DFT results

When the (11-20) face of wurtzite MgTe in No. 186 (film 11.4 angstroms in thickness) is calculated with r2SCAN+rVV10, the ionization energy is 6.15 eV.

When a (110) film of AlAs (about 14 Å thick, with Sb for the outermost As) is calculated with GGA-PBEsol, the ionization energy is 4.73 eV.

When the (101) surface of Mg4SiGe in P4/mmm (10.9 Å film) is calculated with r²SCAN, the ionization energy is 3.37 eV.

When the (001) face of tetragonal zirconium tin oxide (ZrSnO4) in No. 141 (film 3.4 angstroms in thickness) is calculated with GGA-PBE, the ionization energy is 6.40 eV.

We ran r²SCAN on a two-dimensional (2D) nanosheet of Hf3S5Se and found that its ionization energy is 6.47 eV.

We ran GGA-PBE on the (010) surface of Pb3Se2Te in C2/m (20.2 Å film) and found that its ionization energy is 4.66 eV.

When a two-dimensional (2D) nanosheet of orthorhombic CrOCl in No. 59 (N = 2 layers) is calculated with LDA+U, the ionization energy is 6.48 eV.

When the (001) surface of diamond-cubic Ge in Fd-3m (7.1 Å film, hydrogen-capped) is calculated with PBE0@PBE, the ionization energy is 5.67 eV.

We ran GGA-PBEsol on the (001) face of orthorhombic silver tantalum sulfide (AgTaS3) in No. 62 (film 12.3 angstroms in thickness) and found that its ionization energy is 5.68 eV.

We ran PBE+D3(BJ)+SOC on the (110) face of zincblende MgSe (film 10.5 angstroms in thickness) and found that its ionization energy is 6.12 eV.

We ran revTPSS on a two-dimensional (2D) nanosheet of BiSnSbS4 (remark: doubtful) and found that its ionization energy is 5.77 eV.

We ran HSE on a thin (001)-oriented layer of ordered Mg0.5Zn0.5O (ca. 11 Å thick) and found that its ionization energy is 5.50 eV.